First-principles data

According to r2SCAN meta-GGA, tetragonal Pt2NiZn in P4/mmm has a N(E) within ~0.4 eV of E_F of 0.879 states/eV per atom.
At the r2SCAN+rVV10 level, tetragonal Hf2ZrNi (110) in P4/mmm (11.2 Å slab) shows a N(E) within ~0.2 eV of E_F of 0.889 states/eV per atom.
According to HSE06 hybrid DFT, orthorhombic Mg4BiSbP2O12 in Amm2 has a mixing energy relative to Mg2BiPO6 and Mg2SbPO6 in the Cmcm structure of -1.746 meV per atom.
According to r2SCAN meta-GGA, a neutral F interstitial in Pb8S3Se3Te2 in Pm (32-atom cell) (remark: doubtful: the cells may differ in a second way, such as a distortion that only some of them made, so their differences needn't come from the stated change) has a largest host-atom relaxation distance of 0.390 Å.
At the PBEsol+DMFT level, trigonal Ni7Cu2 in P-31m shows a largest screened d-shell local moment in the paramagnetic phase of 0.333 μB and a highest instantaneous on-site magnetic moment of the d electrons of 1.027 μB.
At the r2SCAN meta-GGA level, the (100) surface of LaIrRhSb2 in P4/nmm (9.1 Å film) shows an E_vac − E_F of 4.09 eV.
According to HSE12s, orthorhombic V6Cr2Mo3In in Immm (remark: doubtful: it includes the strain energy of another functional's geometry) has a mixing energy relative to V6Cr5In and V6Mo5In in the Immm structure of 31.52 meV per atom.
According to r2SCAN meta-GGA, triclinic Ca2Zn2Bi3 in P-1 has a lattice parameter along the a axis of 4.616 Å, a unit-cell parameter b of 8.777 Å and a c-axis length of 10.42 Å.